DFT results

Formula	Space group	Method	Formation energy from the elements [eV per atom]	observed
L12 NbAl3	-	r²SCAN+rVV10	-0.31	NbAl3 (I4/mmm): formation enthalpy -28.4 kcal/mol (298 K)
Cr4GeSe8	F-43m	r²SCAN	-0.70	-
Ca2NCl	R-3m	r²SCAN	-1.83	-
TlYSe2	R-3m	r²SCAN+rVV10	-1.61	-